DFT results

orthorhombic AlGa2InSb4 [Amm2] by r²SCAN => lowest Γ-point phonon frequency excluding acoustic modes (imaginary reported as negative) 37.47 cm^-1, average lattice thermal conductivity at 300 K 17.16 W m-1 K-1, directionally averaged lattice thermal conductivity at 300 K without isotope scattering 17.37 W m-1 K-1
rhombohedral ScGeSbTe4 [R3m] by r2SCAN+rVV10 (remark: without LO-TO splitting) => highest phonon wavenumber at q = 0 (without LO–TO splitting) 245 cm^-1
LaNiGe2Si [I4mm] by GGA-PBEsol => (ρλ)_ab 14.83 10⁻¹⁶ Ω m², (ρλ)_c 44.32 10⁻¹⁶ Ω m², Poisson's ratio from the Hill-averaged bulk and shear moduli 0.280, polycrystalline longitudinal elastic wave velocity v_l 5.138 km/s, polycrystalline transverse sound velocity 2.842 km/s, elastic-constant Debye temperature T_D 361.8 K
orthorhombic GaAl2Ag3Sc3Li3 [Imm2], +0.5% biaxial strain in the (001) plane by GGA-PBEsol => atomic volume 16.4 Å³ per atom
rhombohedral AuBa2P [R3m] by GGA-PBEsol => theoretical min. direct gap 0.857 eV
ScMnCuPt [F-43m] by PBEsol+DMFT => largest local d moment surviving at long times in the paramagnet 3.781 μ_B, instantaneous d-shell moment (maximum over sites) 3.883 μ_B
cubic PdW3 [Pm-3n] by HSE => mean density of states in a window of roughly ±0.2 eV centred on E_F 0.748 states/eV per atom
trigonal RuV2 [P-3m1] by GGA-PBEsol => electrical resistivity at 300 K 12.5 μΩ-cm
orthorhombic VHfB4 [Pmma], 2 + 2 superlattice by r²SCAN => mass density 8.478 g/cm³, ⟨d_NN⟩ 1.952 Å, a-axis lattice constant 3.072 Å, cell length b 3.289 Å, length of lattice vector c 10.57 Å, average distance between V and its 12 nearest neighbours 2.391 Å
trigonal Al3InP3As [P3m1], on the lattice of InGa3P3As by r2SCAN+rVV10 => theoretical bandgap 1.70 eV
trigonal Mg2SeTe [P3m1] by r²SCAN => a-axis lattice constant 4.396 Å, length of lattice vector c 7.142 Å, mass density 3.544 g/cm³, ⟨d_NN⟩ 2.634 Å
cubic ZnIrFeHf [F-43m] by r²SCAN (remark: doubtful: the run may have ended in a false, metastable or unconverged electronic or spin state) => total magnetic moment per atom 0.48 Bohr magnetons per atom
monoclinic CuBa2 [C2/m] by GGA-PBEsol => mean density of states in a window of roughly ±0.4 eV centred on E_F 0.930 states/eV per atom
monoclinic GaSb3Se3Te3 [Pm] by r2SCAN+rVV10 (remark: without LO-TO splitting) => highest phonon wavenumber at q = 0 (without LO–TO splitting) 213 cm^-1
V2S5 [P21/m] by r2SCAN+D3(BJ) => a-axis lattice constant 7.517 Å, cell length b 4.464 Å, length of lattice vector c 8.391 Å, mass density 3.094 g/cm³, ⟨d_NN⟩ 2.150 Å, interaxial angle β in the conventional cell 92.04 degrees; vs measured: V2S5 (phase not stated): density 3 g/cm³ (specific gravity)
SrHOI [P63mc], -2% biaxial strain in the (0001) plane by GGA-PBEsol => atomic volume 21.2 Å³ per atom